First-principles data

Task: estimate the DFT (PBEsol) result for orthorhombic Sr2Pb(110) (space group Pnma, orthorhombic) (9.1 Å thick film).
Answer: mean nearest-neighbor separation 3.275 Å, height difference between the highest and lowest nuclei in the film 8.066 Å and minimum interatomic distance 3.166 Å

Task: estimate the DFT (PBEsol) result for trigonal RbFeMo2O8(10-10) (space group P-3, trigonal) (4.9 Å thick film) (remark: not the ground state).
Answer: mean nearest-neighbor separation 1.840 Å, height difference between the highest and lowest nuclei in the film 5.519 Å and minimum interatomic distance 1.693 Å

Task: estimate the DFT (r2SCAN) result for tetragonal MoIr(110) (space group P4/mmm, tetragonal) (9.7 Å thick film).
Answer: mean nearest-neighbor separation 2.673 Å, height difference between the highest and lowest nuclei in the film 7.585 Å and minimum interatomic distance 2.643 Å

Q: What does DFT (r2SCAN) give for monoclinic Ti2Nb3Ru5(100) (space group C2/m, monoclinic) (12.9 Å thick film)?
A: The mean nearest-neighbor separation is 2.586 Å, the height difference between the highest and lowest nuclei in the film is 11.47 Å and the minimum interatomic distance is 2.437 Å.

Task: estimate the DFT (r2SCAN) result for hexagonal Y2Rh3Si(10-10) (space group P63/mmc, hexagonal) (9.5 Å thick film).
Answer: mean nearest-neighbor separation 2.590 Å, height difference between the highest and lowest nuclei in the film 8.207 Å and minimum interatomic distance 2.437 Å

Task: estimate the DFT (r2SCAN) result for the (100) surface of Zr2Zn3 (space group P4/mbm) (9.7 Å film).
Answer: mean nearest-neighbor separation 2.619 Å, height difference between the highest and lowest nuclei in the film 8.509 Å and minimum interatomic distance 2.460 Å

Q: What does DFT (r2SCAN) give for rhombohedral ordered SrMg0.5Zn0.5(11-20) (space group R3m, rhombohedral) (4.7 Å thick film)?
A: The mean nearest-neighbor separation is 2.922 Å, the height difference between the highest and lowest nuclei in the film is 3.104 Å and the minimum interatomic distance is 2.653 Å.

Q: What does DFT (PBEsol) give for a (001) film of Co3PtNi2 (about 10 Å thick, with Ru for the outermost Co)?
A: The mean nearest-neighbor separation is 2.488 Å, the thickness between the outermost atoms is 9.068 Å and the minimum distance d_min from a substitution site to any atom in the rest of the slab is 2.541 Å.

Task: estimate the DFT (r2SCAN) result for tetragonal V7Co(100) (space group I4/mmm, tetragonal) (6.2 Å thick film).
Answer: mean nearest-neighbor separation 2.475 Å, height difference between the highest and lowest nuclei in the film 4.118 Å and minimum interatomic distance 2.373 Å

Q: What does DFT (r2SCAN) give for orthorhombic Zr2Ni2In(110) (space group Cmmm, orthorhombic) (11.3 Å thick film)?
A: The mean nearest-neighbor separation is 2.546 Å, the height difference between the highest and lowest nuclei in the film is 9.820 Å and the minimum interatomic distance is 2.435 Å.

Q: What does DFT (r2SCAN) give for the (110) surface of HfZrAuAg (space group P4mm) (4.9 Å film)?
A: The mean nearest-neighbor separation is 2.794 Å, the height difference between the highest and lowest nuclei in the film is 2.847 Å and the minimum interatomic distance is 2.714 Å.

Task: estimate the DFT (PBEsol) result for a (010) film of WPt3Ni (about 14 Å thick (on the ordered crystal's own axes), with Au for the outermost Pt).
Answer: mean nearest-neighbor separation 2.655 Å, thickness between the outermost atoms 12.50 Å and minimum distance d_min from a substitution site to any atom in the rest of the slab 2.738 Å

Q: What does DFT (PBEsol) give for trigonal RuIr2Co2(10-10) (space group P-3m1, trigonal) (9.2 Å thick film)?
A: The mean nearest-neighbor separation is 2.462 Å, the height difference between the highest and lowest nuclei in the film is 8.212 Å and the minimum interatomic distance is 2.272 Å.

Task: estimate the DFT (r2SCAN) result for monoclinic ordered MoSi0.5Ge1.5(010) (space group Cm, monoclinic) (8.2 Å thick film).
Answer: mean nearest-neighbor separation 2.590 Å, height difference between the highest and lowest nuclei in the film 6.705 Å and minimum interatomic distance 2.496 Å

Q: What does hybrid DFT (HSE06) give for tetragonal Ba4SbTe2Br(100) (space group I4/mmm, tetragonal) (10.3 Å thick film)?
A: The mean nearest-neighbor separation is 3.403 Å, the height difference between the highest and lowest nuclei in the film is 7.101 Å and the minimum interatomic distance is 3.318 Å.

Task: estimate the DFT (r2SCAN) result for monoclinic Au6Ag2Zn3(100) (space group C2/m, monoclinic) (13.9 Å thick film).
Answer: mean nearest-neighbor separation 2.686 Å, height difference between the highest and lowest nuclei in the film 12.83 Å and minimum interatomic distance 2.559 Å

Task: estimate the hybrid DFT (HSE06) result for orthorhombic ZrTaN3(001) (space group Pnma, orthorhombic) (12.0 Å thick film).
Answer: mean nearest-neighbor separation 2.062 Å, height difference between the highest and lowest nuclei in the film 11.72 Å and minimum interatomic distance 1.966 Å

Q: What does DFT (PBEsol) give for the (001) surface of rock-salt CrN (space group Fm-3m) (6.1 Å film) (remark: not the ground state)?
A: The mean nearest-neighbor separation is 1.956 Å, the height difference between the highest and lowest nuclei in the film is 4.194 Å and the minimum interatomic distance is 1.877 Å.

Q: What does DFT (r2SCAN) give for orthorhombic TiPdAu2(100) (space group Pmmn, orthorhombic) (7.0 Å thick film)?
A: The mean nearest-neighbor separation is 2.694 Å, the height difference between the highest and lowest nuclei in the film is 4.882 Å and the minimum interatomic distance is 2.608 Å.

Q: What does DFT (r2SCAN) give for trigonal La3Te2S(11-20) (space group P-3m1, trigonal) (8.6 Å thick film)?
A: The mean nearest-neighbor separation is 3.015 Å, the height difference between the highest and lowest nuclei in the film is 7.050 Å and the minimum interatomic distance is 2.819 Å.

Q: What does DFT (r2SCAN) give for monoclinic Ni3Cu4(100) (space group C2/m, monoclinic) (10.8 Å thick film)?
A: The mean nearest-neighbor separation is 2.376 Å, the height difference between the highest and lowest nuclei in the film is 9.861 Å and the minimum interatomic distance is 2.275 Å.

Task: estimate the DFT (PBEsol) result for a (10-10) film of Sc2InN (ca. 14 Å thick, in the ordered crystal's own setting, outermost In sites occupied by Ga).
Answer: mean nearest-neighbor separation 2.382 Å, thickness between the outermost atoms 12.72 Å and minimum distance d_min from a substitution site to any atom in the rest of the slab 2.946 Å

Q: What does DFT (r2SCAN) give for orthorhombic perovskite CaCrO3(001) (5.2 Å thick film) (remark: not the ground state)?
A: The mean nearest-neighbor separation is 1.894 Å, the height difference between the highest and lowest nuclei in the film is 4.560 Å and the minimum interatomic distance is 1.701 Å.

Q: What does DFT (r2SCAN) give for rhombohedral Ti2GeN(11-20) (space group R-3m, rhombohedral) (4.5 Å thick film)?
A: The mean nearest-neighbor separation is 2.162 Å, the height difference between the highest and lowest nuclei in the film is 2.948 Å and the minimum interatomic distance is 1.967 Å.